First-principles data

r2SCAN meta-GGA run on TiNbSnN [P-6m2] finished: states at Fermi level with spin-orbit coupling = 0.43 per eV per atom
r²SCAN+rVV10 shifted to the HSE06 gap run on AcCeRb₂Te₄ [P2/m, No. 10] finished: calculated onset above band gap = 0.98 eV, onset of direct absorption at 10 per μm = 3.90 eV, direct absorption at 589 nm = 0.00 per μm, efficiency of an ideal solar cell 0.5 μm thick by direct absorption = 3.1 %
r2SCAN meta-GGA run on HfAg5 [C2/m] finished: wavelength (dip in reflectance) = 490 nm, reflectance (dip in reflectance) = 43 %
r2SCAN meta-GGA run on Pb₂NaRb₃F₉ [P3̄m1, No. 164] finished: reflectance (450 nm) = 5 %, reflectance (550 nm) = 4 %, reflectance (633 nm) = 9 %, reflectance (650 nm) = 9 %
r2SCAN meta-GGA run on RhPd5Pt4 [C2/m] finished: states at the Fermi level = 1.36 per eV per atom
r2SCAN meta-GGA run on Ti2Rh9Sn [P4/mmm] finished: interband ε2 (0.5 eV) = 71, interband ε2 (0.75 eV) = 62, interband ε2 (1 eV) = 66, interband ε2 (1.25 eV) = 54, interband ε2 (1.5 eV) = 44, interband ε2 (2 eV) = 36
r2SCAN meta-GGA run on NbTa₂Ti₃C₆ [C2/m, No. 12] finished: mean interband ε2 from 800 to 2500 nm = 9.0
r²SCAN+rVV10 run on Ag₄Ba₃As₄ [Immm, No. 71] finished: states at the Fermi level = 0.12 per eV per atom
r2SCAN meta-GGA run on In₄Zn₂Sc₃ [C2/m, No. 12] finished: interband ε2 (3 eV) = 19, interband ε2 (5 eV) = 7.4
r²SCAN+U+rVV10 run on InTiVI6 [C2] finished: electron mass (at 2° from the normal to the ab plane) = 3.5 m_e, electron mass (at 2° from a) = 4.6 m_e, electron mass (along b) = 11 m_e
r2SCAN meta-GGA run on WIrZn [P4/nmm] (remark: metallic, and in good metals electrons carry most of the heat) finished: bulk over shear modulus = 2.06, longitudinal sound speed = 4.59 km/s, transverse sound speed = 2.49 km/s, mean sound speed = 2.78 km/s, Debye temperature = 339 K, minimum lattice thermal conductivity = 0.89 W/(m K)
r2SCAN meta-GGA run on AlIrHf [Cmcm, No. 63] finished: mean interband ε2 from 800 to 2500 nm = 33
r2SCAN meta-GGA run on Rh2PdPt3 [P4/mmm] finished: Curie Weiss temperature = 282 K
r²SCAN+rVV10 shifted to the HSE06 gap run on Rb3YAc2S6 [C2/m] finished: refractive index at long wavelengths = 2.08, electronic permittivity = 4.33, refractive index at 589 nm = 2.17, birefringence at long wavelengths = 0.083, birefringence at 589 nm = 0.102, Abbe number = 17
r²SCAN+U run on VHfMg₂O₆ [P1, No. 1] finished: electron density of states mass = 9.4 m_e, effective density of conduction states at 300 K = 7.3e+20 per cm³, distance to the next conduction band of its spin = 0.06 eV, distance to the conduction bottom of the other spin = 0.75 eV, hole mass = 6.4 m_e, hole density of states mass = 8.6 m_e
r2SCAN meta-GGA run on InMgLiO₃ [Imm2, No. 44] finished: electrons per atom (filled shells, In 5s) = 0.5, band centre from the valence band top (filled shells, In 5s) = -4.76 eV, electrons per atom (filled shells, In 5p) = 0.8, band centre from the valence band top (filled shells, In 5p) = -3.01 eV, electrons per atom (filled shells, O 2p) = 5.2, band centre from the valence band top (filled shells, O 2p) = -1.74 eV
r2SCAN meta-GGA run on Am₄NpO₁₀ [I4/mmm, No. 139] finished: wavelength (dip in reflectance) = 610 nm, reflectance (dip in reflectance) = 6 %
r²SCAN+U run on LuVO3 [Pnma] finished: mean Bader basin volume (Lu) = 11.5 Å³, mean Bader basin volume (V) = 7.7 Å³, mean Bader basin volume (O) = 11.8 Å³
r2SCAN meta-GGA run on Ni2ZnP [Pnma] finished: calculated band gap = 0.00 eV
r²SCAN+U run on RaCuP2O7 [P-1] finished: sizes of spin moments (with spin-orbit coupling, Cu) = 0.75 μB
r²SCAN+rVV10 run on SrAt₃ [P2₁/m, No. 11] finished: reflectance (450 nm) = 34 %, reflectance (550 nm) = 39 %, reflectance (633 nm) = 39 %, reflectance (650 nm) = 40 %
r2SCAN meta-GGA run on CmNi2Pt3 [P6/mmm] finished: net moment = 6.94 μB per formula unit, magnetisation = 0.82 T, spin polarisation at Fermi level = 6 %
r²SCAN+U run on CoRb₄Si₂O₇ [P1̄, No. 2] finished: energy above hull = 26 meV/atom, density = 3.61 g/cm³
r²SCAN + spin-orbit coupling run on Os₂VNbLi₂Ge₂ [P4̄m2, No. 115] finished: valence spin splitting = 0.00 meV, valence spin splitting coefficient α = 0.18 eV Å, conduction spin splitting = 0.00 meV
r2SCAN meta-GGA run on ordered Ta₀.₂₅Nb₀.₇₅Ir [Pmma, No. 51] finished: absorption of a small sphere in water (400 to 700 nm) = 10 μm²/μm³, absorption of a small sphere in water (700 to 1350 nm) = 4.7 μm²/μm³
r2SCAN meta-GGA run on Mg₅Ca₇Ba [Imm2, No. 44] finished: volume = 36.0 Å³ per atom
r²SCAN+rVV10 run on C₁₄H₁₂N₂O₆ [P2₁/c, No. 14] finished: electron mass (at 2° from the normal to the ab plane) = 4.1 m_e, electron mass (at 2° from a) = 13 m_e, electron mass (along b) = 28 m_e
r2SCAN meta-GGA run on Nb₃Zr₂Ge₄ [P2₁/c, No. 14] finished: resistivity times mean free path along worst axis = 25.4 ×10⁻¹⁶ Ω m²
r2SCAN meta-GGA run on PtFe₄ [I4/m, No. 87] finished: nearest neighbours (Fe–Fe) = 2.49 Å, nearest neighbours (Fe–Pt) = 2.60 Å
r2SCAN meta-GGA run on Al₂Pt₃Sr [P6/mmm, No. 191] finished: resistivity times mean free path along worst axis = 36.4 ×10⁻¹⁶ Ω m²
r2SCAN meta-GGA run on β-ditantalum hydride [C222, No. 21] finished: bulk modulus = 214 GPa
r2SCAN meta-GGA run on Nb₄GeB [P4/mcc, No. 124] finished: states at the Fermi level per eV per atom of its element (Nb 4d) = 0.56, states at the Fermi level per eV per atom of its element (Ge 4s) = 0.007, states at the Fermi level per eV per atom of its element (Ge 4p) = 0.068, states at the Fermi level per eV per atom of its element (B 2p) = 0.082